When the complex formed by a nitrogen atom occupying a phosphorus lattice site and a phosphorus vacancy (NP–VP) in gallium phosphide (GaP) (charge 0, spin 1/2, about C1 symmetry, nucleus: P with 4 Ga at 2.35 to 2.45 Å, 2.45 Å from the atom with the most spin) is calculated with r²SCAN on HSE06 geometries (remark: this charge is never the stable one; the isotropic part lacks core polarization), the ³¹P isotropic hyperfine interaction a_iso is 160 MHz and the b(³¹P) (A∥ = a + 2b) is 18.0 MHz.